Simulation summary

Q: What does hybrid DFT (HSE06) give for an O vacancy near the interface of orthorhombic Hf0.5Zr0.5O2(100) on amorphous Al2O3 (4.2 Å into the amorphous Al2O3 from interface 1, at a site bonded to 3 Al, Fermi level at the VBM of orthorhombic Hf0.5Zr0.5O2, against O2 molecules) (remark: one site in one model; not converged with the cell's size; a lower structure may be missing; not checked against measurements)?
A: The formation energy, charge state +2 is -0.89 eV.

Task: estimate the HISS result for interstitial O in amorphous In-Ga-Zn oxide (In:Ga:Zn = 1:1:4) (at a site where it rests at charge 0 as a peroxide ion, with O bonded to Zn at 2.00 Å, In at 2.20 Å, and O bonded to Zn at 1.97 Å, Zn at 1.99 Å, Fermi level at the conduction band minimum, against ½O2) (remark: a learned potential made the glass; not checked against measurements, and a related check on crystals missed; a single hole may be bound too weakly; one site in one model; includes a lasting rearrangement of the glass; a lower form of another sort isn't counted).
Answer: formation energy of the defect in the -1 charge state -0.57 eV

Q: What does hybrid DFT (HSE06) give for Ti on Hf's site near the interface of monoclinic HfO2(001) on amorphous SiO2 (0.8 Å into the monoclinic HfO2 from interface 2, at a site bonded to 7 O, Fermi level at the VBM of monoclinic HfO2, against hcp Ti and hcp Hf) (remark: one site in one model; a lower electronic state wasn't relaxed; a hybrid's energy for a metal is a doubtful reference; not checked against measurements)?
A: The formation energy, charge state -2 is 12.19 eV.

Q: What does r²SCAN+rVV10//rev-vdW-DF2 give for CH3C(CH)N on the Co/Si-terminated (110) surface of CoSi2 (remark: the same calculation in rev-vdW-DF2 missed its lab check)?
A: The formation energy E_f with respect to gaseous CH4, NH3 and H2 is 2.47 eV.

Task: estimate the RPBE//rev-vdW-DF2 result for O-precovered Mo(110) (10.7 O per nm²) with adsorbed CH2CH2OH (1.12 nm² cell) (remark: the same calculation in rev-vdW-DF2 missed its lab check on clean surfaces; the layer rearranges into a lower form than its reference; the layer has a lower arrangement that the search missed).
Answer: formation energy E_f with respect to gaseous CH4, H2O and H2 2.54 eV and adsorption energy penalty vs. the clean surface (positive = weaker binding) 0.35 eV

Q: What does RPBE//rev-vdW-DF2 give for Al(CH3)Cl adsorbed on Al/Cu-terminated θ-CuAl2 (101) slab (remark: the same calculation in rev-vdW-DF2 missed its lab check)?
A: The formation energy relative to Al(s), CH4(g), HCl(g) and H2(g) is -0.77 eV.

Task: estimate the RPBE//rev-vdW-DF2 result for atomic H adsorbed on Co/Si-terminated CoSi(100) precovered with 3.4 CH2CHCH2 per nm² (1.17 nm² cell) (remark: the same calculation in rev-vdW-DF2 missed its lab check on clean surfaces).
Answer: reaction energy of formation from gaseous H2 -0.01 eV and adsorption energy penalty vs. the clean surface (positive = weaker binding) 0.10 eV

Task: estimate the rev-vdW-DF2 result for SiHCl2/NbSi2(10-12) (Si-terminated, Si precoverage 13.7 nm⁻²) (1.53 nm² cell) (remark: this method missed its lab check on clean surfaces; the surface itself rearranges; the layer has a lower arrangement that the search missed).
Answer: formation energy E_f with respect to gaseous HCl, SiH4 and H2 -2.50 eV and adsorption energy penalty vs. the clean surface (positive = weaker binding) -0.01 eV

Q: What does rev-vdW-DF2 give for Al(CH3CH(CH2)CH3) adsorbed on Al-terminated D023-ZrAl3(110) (remark: this method missed its lab check)?
A: The formation energy E_f with respect to solid aluminum and gaseous CH4 and H2 is 1.97 eV.

Task: estimate the HISS result for nitrogen vacancy near the interface of (1-100)-oriented GaN with Si3N4 (5.2 Å into the amorphous Si3N4 from interface 2, at a site bonded to 3 Si, Fermi level at the VBM of GaN, against N2 molecules) (remark: one site in one model; not checked against measurements).
Answer: formation energy, charge state +1 -0.54 eV, formation energy, charge state 0 3.40 eV and formation energy, charge state -1 7.81 eV

Task: estimate the hybrid DFT (HSE06) result for interstitial O near the SiO2/4H-SiC interfaces on both polar faces (0.4 Å into the amorphous SiO2 from interface 2, the C face, (000-1), of 4H-SiC against SiO2, bonded to 1 C + 1 Si at charge +1, bonded to 3 Si at charge -2, Fermi level at the VBM of 4H-SiC, against O2 molecules) (remark: one site in one model; not checked against measurements).
Answer: formation energy, charge state +1 -0.08 eV, formation energy, charge state 0 -1.18 eV, formation energy, charge state -1 2.57 eV and formation energy, charge state -2 5.30 eV

Q: What does rev-vdW-DF2 give for HfH(cyclo[CCHCHCHCH])Cl adsorbed on Hf/N-terminated HfN(100) (remark: this method missed its lab check)?
A: The formation energy relative to Hf(s), CH4(g), HCl(g) and H2(g) is 1.00 eV.

Q: What does hybrid DFT (HSE06) give for an O vacancy near the interface of HfO2/SiO2 on Si(001) (0.4 Å into the amorphous SiO2 from interface 3, the second interface of SiO2 with HfO2, at a site bonded to 2 Hf + 1 Si, Fermi level at the VBM of Si, against O2 molecules) (remark: one site in one model; not converged with the cell's size; not checked against measurements)?
A: The formation energy, charge state +2 is 5.91 eV.

Task: estimate the HISS result for interstitial H near the interface of Al2O3 on cation-terminated In0.5Ga0.5As(001) (4.4 Å into the amorphous Al2O3 from interface 1, the upper cation-terminated (001) face of In0.5Ga0.5As against Al2O3, bonded to 1 O at charge +1, bonded to 1 Al at charge -1, Fermi level at the VBM of In0.5Ga0.5As, against H2 molecules) (remark: one site in one model; not checked against measurements).
Answer: formation energy, charge state 0 2.30 eV and formation energy, charge state -1 1.74 eV

Task: estimate the hybrid DFT (HSE06) result for O_i defect in amorphous In-Ga-Zn oxide, cation ratio In:Ga:Zn = 3:1:2 (at a site where it rests at charge 0 as a peroxide ion, with O bonded to Zn at 1.99 Å, In at 2.29 Å, In at 2.36 Å, and O bonded to In at 2.15 Å, In at 2.48 Å, Fermi level at the conduction band minimum, against ½O2) (remark: a learned potential made the glass; not checked against measurements, and a related check on crystals missed; a single hole may be bound too weakly; one site in one model).
Answer: formation energy of the defect in the -1 charge state 0.60 eV

Task: estimate the optB88-vdW//rev-vdW-DF2 result for CHCHCCH(O)CH2CH2CC adsorbed on the Ir (100) facet (remark: the same calculation in rev-vdW-DF2 missed its lab check).
Answer: formation energy E_f with respect to gaseous CH4, H2O and H2 6.21 eV

Task: estimate the hybrid DFT (HSE06) result for interstitial H close to the interface of Al2O3 on the As-terminated (001) surface of GaAs (3.5 Å into the amorphous Al2O3 from interface 2, the lower As-terminated (001) face of GaAs against Al2O3, bonded to 1 O at charge +1, bonded to 1 Al at charge -1, Fermi level at the VBM of GaAs, against H2 molecules) (remark: one site in one model; not checked against measurements).
Answer: formation energy, charge state +1 0.75 eV and formation energy, charge state -1 0.30 eV

Task: estimate the rev-vdW-DF2 result for atomic Al adsorbed on Pt(111) (remark: this method missed its lab check).
Answer: formation energy, Al(s) reference -1.63 eV

Q: What does r²SCAN+rVV10//rev-vdW-DF2 give for SiH3 adsorbed on Si-terminated Mo3Si(110) precovered with 17.7 Mo per nm² (1.35 nm² cell) (remark: the same calculation in rev-vdW-DF2 missed its lab check on clean surfaces; an adsorbed state may be short-lived)?
A: The formation energy (reference species: SiH4(g), H2(g)) is -1.29 eV and the adsorption energy penalty vs. the clean surface (positive = weaker binding) is 0.02 eV.

Task: estimate the hybrid DFT (HSE06) result for interstitial C near the interface of amorphous Al2O3 on amorphous InGaZn4O7 (5.7 Å into the amorphous InGaZn4O7 from interface 2, bonded to 3 O at charge +4, bonded to 1 In + 2 O at charge +2, Fermi level at the VBM of amorphous InGaZn4O7, against graphite) (remark: one site in one model; not checked against measurements).
Answer: formation energy, charge state +2 -2.30 eV

Q: What does DFT (r2SCAN) give for an O vacancy near the interface of Al2O3 on Si(001) (2.3 Å into the amorphous Al2O3 from interface 2, the lower (001) face of Si against Al2O3, at a site bonded to 3 Al, Fermi level at the VBM of Si, against O2 molecules) (remark: one site in one model; not checked against measurements)?
A: The formation energy, charge state 0 is 6.55 eV.

Task: estimate the optB88-vdW//rev-vdW-DF2 result for Al(CH3)2 adsorbed on Al/Ni-terminated NiAl(110) precovered with 3.0 Me-amd per nm² (1.64 nm² cell, Me-amd: N,N'-dimethylacetamidinate) (remark: the same calculation in rev-vdW-DF2 missed its lab check on clean surfaces).
Answer: formation energy E_f with respect to solid aluminum and gaseous CH4 and H2 0.44 eV

Q: What does HISS give for O interstitial near the amorphous HfO2/amorphous InGaZn4O7 interface (0.1 Å into the amorphous InGaZn4O7 from interface 2, bonded to 2 O at charge +2, bonded to 1 Ga + 1 Hf + 1 Zn at charge -2, Fermi level at the VBM of amorphous InGaZn4O7, against O2 molecules) (remark: one site in one model; not checked against measurements)?
A: The formation energy, charge state +2 is -2.23 eV, the formation energy, charge state +1 is -1.41 eV, the formation energy, charge state 0 is 0.63 eV and the formation energy, charge state -1 is 3.56 eV.

Q: What does DD-PBE0 give for Cl interstitial in amorphous Ga-Zn-O (Ga:Zn = 5:1) (at a site where it rests at charge -1 as a chloride ion, with Cl bonded to Zn at 2.24 Å, Zn at 2.45 Å, Fermi level at the conduction band minimum, against ½Cl2) (remark: a learned potential made the glass; not checked against measurements; one site in one model; includes a lasting rearrangement of the glass)?
A: The formation energy of the defect in the -1 charge state is -1.83 eV.

Task: estimate the HISS result for interstitial-type O defect near the boundary of a SiO2 layer on Si3N4 (0.5 Å into the amorphous SiO2 from interface 2, bonded to 2 Si at charge +2, bonded to 2 Si at charge -2, Fermi level at the VBM of amorphous Si3N4, against O2 molecules) (remark: one site in one model; includes a wider rearrangement of the stack; the defect moves or rebonds away from this site; not converged with the cell's size; not checked against measurements).
Answer: formation energy, charge state +2 -1.91 eV

Task: estimate the r²SCAN+rVV10//rev-vdW-DF2 result for Ni(PF3) adsorbed on Ni-terminated δ-Ni2Si(100) (axes b < a < c) precovered with 8.6 SiCl per nm² (1.05 nm² cell) (remark: the same calculation in rev-vdW-DF2 missed its lab check on clean surfaces; the layer rearranges into a higher form than its reference, and a lower one may exist; the layer has a lower arrangement that the search missed).
Answer: formation energy relative to Ni(s), HF(g), PH3(g) and H2(g) -1.70 eV and adsorption energy penalty vs. the clean surface (positive = weaker binding) 1.48 eV

Task: estimate the hybrid DFT (HSE06) result for interstitial O in amorphous Ga-Zn oxide (Ga:Zn = 1:2) (at a site where it rests at charge 0 as a peroxide ion, with O bonded to Ga at 1.97 Å, Zn at 2.29 Å, and O bonded to Zn at 2.05 Å, Ga at 2.11 Å, Zn at 2.21 Å, Fermi level at the conduction band minimum, against ½O2) (remark: a learned potential made the glass; not checked against measurements, and a related check on crystals missed; one site in one model).
Answer: formation energy of the defect in the 0 charge state 0.52 eV and formation energy of the defect in the -2 charge state -1.69 eV

Task: estimate the rev-vdW-DF2 result for H_ad on the Si-terminated tetragonal WSi2(112) slab already carrying Si adatoms at an areal density of 12.1 nm⁻² (1.24 nm² cell) (remark: this method missed its lab check on clean surfaces; the surface itself rearranges).
Answer: reaction energy of formation from gaseous H2 -0.26 eV and adsorption energy penalty vs. the clean surface (positive = weaker binding) 0.31 eV

Q: What does HISS give for one F atom replacing one O atom in amorphous In-Ga oxide (In:Ga atomic ratio 1:1) (at an O site originally bonded to Ga at 1.84 Å, Ga at 1.84 Å, In at 2.18 Å, Fermi level at the conduction band minimum, against ½F2 and ½O2) (remark: a learned potential made the glass; not checked against measurements; one site in one model; includes a lasting rearrangement of the glass)?
A: The formation energy of the defect in the +1 charge state is -0.04 eV.

Task: estimate the DFT (r2SCAN) result for nitrogen vacancy near the Si3N4/Si(111) interface (1.2 Å into the amorphous Si3N4 from interface 1, at a site bonded to 3 Si, Fermi level at the VBM of Si, against N2 molecules) (remark: one site in one model; not checked against measurements).
Answer: formation energy, charge state 0 4.14 eV and formation energy, charge state -1 4.06 eV

Task: estimate the DFT (r2SCAN) result for oxygen vacancy near the HfO2/Ge(001) interface (0.2 Å into the amorphous HfO2 from interface 2, the lower (001) face of Ge against HfO2, at a site bonded to 2 Ge + 1 Hf, Fermi level at the VBM of Ge, against O2 molecules) (remark: one site in one model; includes a wider rearrangement of the stack; a lower structure may be missing; not checked against measurements).
Answer: formation energy, charge state +2 3.79 eV

Q: What does rev-vdW-DF2 give for Al(CH3)2 adsorbed on Al/Sc-terminated Al3Sc(111) precovered with 2.5 (MeCp) per nm² (2.03 nm² cell) (remark: this method missed its lab check on clean surfaces; the surface itself rearranges; may include a further rebuilding of the surface)?
A: The formation energy E_f with respect to solid aluminum and gaseous CH4 and H2 is 0.77 eV.